Calculated properties

With r²SCAN, we obtain for Sc6VBi2 in P-62m a Sc 3d partial density of states at the Fermi level per eV per Sc atom of 0.70, a V 3d partial density of states at the Fermi level per eV per V atom of 0.59, a Bi 6s partial density of states at the Fermi level per eV per Bi atom of 0.006 and a Bi 6p partial density of states at the Fermi level per eV per Bi atom of 0.057.
With r²SCAN, we obtain for Li2Sr3 in P4_2/mnm a density of states at the Fermi level of 0.75 per eV per atom.
With r2SCAN shifted to the HSE06 gap, we obtain for NaTl2Sc3F12 in R-3m a static refractive index n(0) of 1.55, a high-frequency dielectric constant ε∞ of 2.42, a 589 nm refractive index of 1.57, a zero-frequency electronic birefringence Δn(0) of 0.034, a birefringence at a wavelength of 589 nm of 0.037 and an Abbe's number of 44.
With r2SCAN+rVV10, we obtain for CsGaBiH in P3m1 a V/N of 29.3 A^3/atom.
With r²SCAN, we obtain for Sc2Co4GaGe3 in P-4m2 a d(log moment)/d(log volume) of 9.11 and an inverse volume compressibility of 138 GPa.
Calculations on YMg5In6 in Immm with r²SCAN yield a 400–700 nm absorption cross section per volume of a sphere in water in the small-particle limit of 11 μm²/μm³ and a 700–1350 nm absorption cross section per volume of a sphere in water in the small-particle limit of 2.6 μm²/μm³.
Calculations on RbK2NaI4 in P2/m with r2SCAN+rVV10 shifted to the HSE06 gap yield a static refractive index n(0) of 1.74, a high-frequency dielectric constant ε∞ of 3.04, a 589 nm refractive index of 1.79, a zero-frequency electronic birefringence Δn(0) of 0.002, a birefringence at a wavelength of 589 nm of 0.002 and an Abbe's number of 26.
With r²SCAN, we obtain for Mg3Pd2Ga2 in R-3m a density of states at the Fermi level of 0.24 per eV per atom.